Computed values

r2SCAN shifted to the HSE06 gap run on HgS2O7 [P21/c] finished: energy at which direct absorption first reaches 1 per micrometre = 5.06 eV, computed E_onset − E_g = 0.44 eV, energy at which direct absorption first reaches 10 per micrometre = 5.49 eV, direct absorption coefficient at 589 nm = 0.00 per μm, ideal solar cell efficiency for a 0.5 μm thick absorber with direct absorption only = 0.0 %
r2SCAN+U shifted to the HSE06 gap run on manganese(II) metasilicate clinopyroxene finished: energy at which direct absorption first reaches 1 per micrometre = 5.28 eV, computed E_onset − E_g = 1.02 eV, energy at which direct absorption first reaches 10 per micrometre = 7.05 eV, direct absorption coefficient at 589 nm = 0.00 per μm, ideal solar cell efficiency for a 0.5 μm thick absorber with direct absorption only = 0.0 %
r2SCAN+rVV10 shifted to the HSE06 gap run on C10H16N6NiO6 [P21/c, no. 14] finished: energy at which direct absorption first reaches 1 per micrometre = 4.09 eV, computed E_onset − E_g = 1.05 eV, energy at which direct absorption first reaches 10 per micrometre = 4.41 eV, direct absorption coefficient at 589 nm = 0.00 per μm, ideal solar cell efficiency for a 0.5 μm thick absorber with direct absorption only = 0.3 %
r2SCAN shifted to the HSE06 gap run on Rb3Ho(AsO4)2 [P-3m1] (remark: 4f levels left out) finished: energy at which direct absorption first reaches 1 per micrometre = 6.65 eV, computed E_onset − E_g = 0.92 eV, energy at which direct absorption first reaches 10 per micrometre = 6.97 eV, direct absorption coefficient at 589 nm = 0.00 per μm, ideal solar cell efficiency for a 0.5 μm thick absorber with direct absorption only = 0.0 %
r2SCAN shifted to the HSE06 gap run on radium bismuth fluoride (RaBi2F8) [C2/m, no. 12] finished: energy at which direct absorption first reaches 1 per micrometre = 6.23 eV, computed E_onset − E_g = 0.55 eV, energy at which direct absorption first reaches 10 per micrometre = 6.30 eV, direct absorption coefficient at 589 nm = 0.00 per μm, ideal solar cell efficiency for a 0.5 μm thick absorber with direct absorption only = 0.0 %
r2SCAN shifted to the HSE06 gap run on cesium lithium titanium oxide (CsLiTiO3) [Cmcm, no. 63] finished: energy at which direct absorption first reaches 1 per micrometre = 5.19 eV, computed E_onset − E_g = 0.14 eV, energy at which direct absorption first reaches 10 per micrometre = 5.63 eV, direct absorption coefficient at 589 nm = 0.00 per μm, ideal solar cell efficiency for a 0.5 μm thick absorber with direct absorption only = 0.0 %
r2SCAN+rVV10 shifted to the HSE06 gap run on CsLuMnSe3 [Cmcm] finished: energy at which direct absorption first reaches 1 per micrometre = 3.24 eV, computed E_onset − E_g = 0.19 eV, energy at which direct absorption first reaches 10 per micrometre = 3.32 eV, direct absorption coefficient at 589 nm = 0.00 per μm, ideal solar cell efficiency for a 0.5 μm thick absorber with direct absorption only = 2.6 %
r2SCAN+rVV10 shifted to the HSE06 gap run on C8H8CuN2O6 [P21/c, no. 14] finished: energy at which direct absorption first reaches 1 per micrometre = 5.49 eV, computed E_onset − E_g = 1.04 eV, energy at which direct absorption first reaches 10 per micrometre = 5.93 eV, direct absorption coefficient at 589 nm = 0.00 per μm, ideal solar cell efficiency for a 0.5 μm thick absorber with direct absorption only = 0.0 %
r2SCAN shifted to the HSE06 gap + spin-orbit coupling run on Bi2CaB4O10 [P-1, no. 2] finished: energy at which direct absorption first reaches 1 per micrometre = 4.32 eV, computed E_onset − E_g = 0.07 eV, energy at which direct absorption first reaches 10 per micrometre = 4.40 eV, direct absorption coefficient at 589 nm = 0.00 per μm, ideal solar cell efficiency for a 0.5 μm thick absorber with direct absorption only = 0.0 %
r2SCAN shifted to the HSE06 gap run on YNbO4 [I41/amd] finished: energy at which direct absorption first reaches 1 per micrometre = 6.08 eV, computed E_onset − E_g = 0.39 eV, energy at which direct absorption first reaches 10 per micrometre = 6.48 eV, direct absorption coefficient at 589 nm = 0.00 per μm, ideal solar cell efficiency for a 0.5 μm thick absorber with direct absorption only = 0.0 %
r2SCAN shifted to the HSE06 gap run on Ta2O5 [Cmcm] finished: energy at which direct absorption first reaches 1 per micrometre = 4.84 eV, computed E_onset − E_g = 0.17 eV, energy at which direct absorption first reaches 10 per micrometre = 5.44 eV, direct absorption coefficient at 589 nm = 0.00 per μm, ideal solar cell efficiency for a 0.5 μm thick absorber with direct absorption only = 0.0 %
r2SCAN shifted to the HSE06 gap run on disilver dimolybdate [C2/m, no. 12] finished: energy at which direct absorption first reaches 1 per micrometre = 3.33 eV, computed E_onset − E_g = 0.09 eV, energy at which direct absorption first reaches 10 per micrometre = 3.45 eV, direct absorption coefficient at 589 nm = 0.00 per μm, ideal solar cell efficiency for a 0.5 μm thick absorber with direct absorption only = 2.1 %
r2SCAN shifted to the HSE06 gap + spin-orbit coupling run on Pb2GeF8 [C2/m, no. 12] finished: energy at which direct absorption first reaches 1 per micrometre = 5.86 eV, computed E_onset − E_g = 0.15 eV, energy at which direct absorption first reaches 10 per micrometre = 5.94 eV, direct absorption coefficient at 589 nm = 0.00 per μm, ideal solar cell efficiency for a 0.5 μm thick absorber with direct absorption only = 0.0 %
r2SCAN+rVV10 shifted to the HSE06 gap run on K2CdZnCl6 [R-3] finished: energy at which direct absorption first reaches 1 per micrometre = 4.23 eV, computed E_onset − E_g = 0.49 eV, energy at which direct absorption first reaches 10 per micrometre = 5.06 eV, direct absorption coefficient at 589 nm = 0.00 per μm, ideal solar cell efficiency for a 0.5 μm thick absorber with direct absorption only = 0.0 %
r2SCAN+rVV10 shifted to the HSE06 gap run on C10H12O3 [P-1, no. 2] finished: energy at which direct absorption first reaches 1 per micrometre = 4.73 eV, computed E_onset − E_g = 0.12 eV, energy at which direct absorption first reaches 10 per micrometre = 5.13 eV, direct absorption coefficient at 589 nm = 0.00 per μm, ideal solar cell efficiency for a 0.5 μm thick absorber with direct absorption only = 0.0 %
r2SCAN shifted to the HSE06 gap run on Cu4OF6 [P1, no. 1] finished: energy at which direct absorption first reaches 1 per micrometre = 4.14 eV, computed E_onset − E_g = 0.02 eV, energy at which direct absorption first reaches 10 per micrometre = 4.46 eV, direct absorption coefficient at 589 nm = 0.00 per μm, ideal solar cell efficiency for a 0.5 μm thick absorber with direct absorption only = 0.0 %
r2SCAN+U shifted to the HSE06 gap run on Ca2CrNbO6 [P21/c] finished: energy at which direct absorption first reaches 1 per micrometre = 4.20 eV, computed E_onset − E_g = 0.52 eV, energy at which direct absorption first reaches 10 per micrometre = 4.57 eV, direct absorption coefficient at 589 nm = 0.00 per μm, ideal solar cell efficiency for a 0.5 μm thick absorber with direct absorption only = 0.0 %
r2SCAN+U shifted to the HSE06 gap run on manganese tin fluoride (MnSnF4) [P-1, no. 2] finished: energy at which direct absorption first reaches 1 per micrometre = 4.72 eV, computed E_onset − E_g = 0.42 eV, energy at which direct absorption first reaches 10 per micrometre = 5.03 eV, direct absorption coefficient at 589 nm = 0.00 per μm, ideal solar cell efficiency for a 0.5 μm thick absorber with direct absorption only = 0.0 %
r2SCAN shifted to the HSE06 gap run on protactinium uranium nitride (Pa6UN12) [R-3, no. 148] finished: energy at which direct absorption first reaches 1 per micrometre = 2.88 eV, computed E_onset − E_g = 0.11 eV, energy at which direct absorption first reaches 10 per micrometre = 3.38 eV, direct absorption coefficient at 589 nm = 0.00 per μm, ideal solar cell efficiency for a 0.5 μm thick absorber with direct absorption only = 5.8 %
r2SCAN+U shifted to the HSE06 gap run on Tutton salt Rb2Mn(SeO4)2·6H2O finished: energy at which direct absorption first reaches 1 per micrometre = 6.69 eV, computed E_onset − E_g = 2.50 eV, energy at which direct absorption first reaches 10 per micrometre = 7.25 eV, direct absorption coefficient at 589 nm = 0.00 per μm, ideal solar cell efficiency for a 0.5 μm thick absorber with direct absorption only = 0.0 %
r2SCAN+rVV10 shifted to the HSE06 gap run on C6H11Cl13N2Zn6 [C2, no. 5] finished: energy at which direct absorption first reaches 1 per micrometre = 5.60 eV, computed E_onset − E_g = 0.38 eV, energy at which direct absorption first reaches 10 per micrometre = 5.93 eV, direct absorption coefficient at 589 nm = 0.00 per μm, ideal solar cell efficiency for a 0.5 μm thick absorber with direct absorption only = 0.0 %
r2SCAN shifted to the HSE06 gap run on sodium yttrium actinium fluoride (Na2YAcF8) [I-4m2, no. 119] finished: energy at which direct absorption first reaches 1 per micrometre = 9.06 eV, computed E_onset − E_g = 0.31 eV, energy at which direct absorption first reaches 10 per micrometre = 9.60 eV, direct absorption coefficient at 589 nm = 0.00 per μm, ideal solar cell efficiency for a 0.5 μm thick absorber with direct absorption only = 0.0 %
r2SCAN shifted to the HSE06 gap + spin-orbit coupling run on AgBiP2O7 [P21/c] finished: energy at which direct absorption first reaches 1 per micrometre = 4.12 eV, computed E_onset − E_g = 0.05 eV, energy at which direct absorption first reaches 10 per micrometre = 5.53 eV, direct absorption coefficient at 589 nm = 0.00 per μm, ideal solar cell efficiency for a 0.5 μm thick absorber with direct absorption only = 0.0 %
r2SCAN+rVV10 shifted to the HSE06 gap run on sodium calcium scandium bromide (NaCa2ScBr8) [P2/m, no. 10] finished: energy at which direct absorption first reaches 1 per micrometre = 4.43 eV, computed E_onset − E_g = 0.07 eV, energy at which direct absorption first reaches 10 per micrometre = 4.55 eV, direct absorption coefficient at 589 nm = 0.00 per μm, ideal solar cell efficiency for a 0.5 μm thick absorber with direct absorption only = 0.0 %
r2SCAN shifted to the HSE06 gap run on cesium uranium oxide (Cs4UO5) [I4/m, no. 87] finished: energy at which direct absorption first reaches 1 per micrometre = 3.86 eV, computed E_onset − E_g = 0.05 eV, energy at which direct absorption first reaches 10 per micrometre = 4.35 eV, direct absorption coefficient at 589 nm = 0.00 per μm, ideal solar cell efficiency for a 0.5 μm thick absorber with direct absorption only = 0.1 %
r2SCAN shifted to the HSE06 gap run on scandium indium fluoride (ScInF6) [R-3, no. 148] finished: energy at which direct absorption first reaches 1 per micrometre = 8.70 eV, computed E_onset − E_g = 0.33 eV, energy at which direct absorption first reaches 10 per micrometre = 8.94 eV, direct absorption coefficient at 589 nm = 0.00 per μm, ideal solar cell efficiency for a 0.5 μm thick absorber with direct absorption only = 0.0 %
r2SCAN shifted to the HSE06 gap run on potassium dysprosium molybdenum oxide (KDyMo2O8) [Pbcn, no. 60] (remark: 4f levels left out) finished: energy at which direct absorption first reaches 1 per micrometre = 5.24 eV, computed E_onset − E_g = 0.24 eV, energy at which direct absorption first reaches 10 per micrometre = 5.47 eV, direct absorption coefficient at 589 nm = 0.00 per μm, ideal solar cell efficiency for a 0.5 μm thick absorber with direct absorption only = 0.0 %
r2SCAN shifted to the HSE06 gap run on CuCm4O7 [C2/m, no. 12] finished: energy at which direct absorption first reaches 1 per micrometre = 3.23 eV, computed E_onset − E_g = 0.02 eV, energy at which direct absorption first reaches 10 per micrometre = 3.23 eV, direct absorption coefficient at 589 nm = 0.00 per μm, ideal solar cell efficiency for a 0.5 μm thick absorber with direct absorption only = 2.6 %
r2SCAN+rVV10 shifted to the HSE06 gap run on C35H27N3O2 [C2, no. 5] finished: energy at which direct absorption first reaches 1 per micrometre = 4.25 eV, computed E_onset − E_g = 0.06 eV, energy at which direct absorption first reaches 10 per micrometre = 4.40 eV, direct absorption coefficient at 589 nm = 0.00 per μm, ideal solar cell efficiency for a 0.5 μm thick absorber with direct absorption only = 0.0 %
r2SCAN+rVV10 shifted to the HSE06 gap run on C15H16O2S [P-1] finished: energy at which direct absorption first reaches 1 per micrometre = 2.93 eV, computed E_onset − E_g = 0.09 eV, energy at which direct absorption first reaches 10 per micrometre = 2.99 eV, direct absorption coefficient at 589 nm = 0.00 per μm, ideal solar cell efficiency for a 0.5 μm thick absorber with direct absorption only = 5.0 %
r2SCAN+rVV10 shifted to the HSE06 gap run on C4H14N12O2 [P21/c, no. 14] finished: energy at which direct absorption first reaches 1 per micrometre = 3.92 eV, computed E_onset − E_g = 0.10 eV, energy at which direct absorption first reaches 10 per micrometre = 3.92 eV, direct absorption coefficient at 589 nm = 0.00 per μm, ideal solar cell efficiency for a 0.5 μm thick absorber with direct absorption only = 0.1 %
r2SCAN+rVV10 shifted to the HSE06 gap run on ScN2H6Cl3 [P-1, no. 2] finished: energy at which direct absorption first reaches 1 per micrometre = 5.66 eV, computed E_onset − E_g = 0.16 eV, energy at which direct absorption first reaches 10 per micrometre = 5.82 eV, direct absorption coefficient at 589 nm = 0.00 per μm, ideal solar cell efficiency for a 0.5 μm thick absorber with direct absorption only = 0.0 %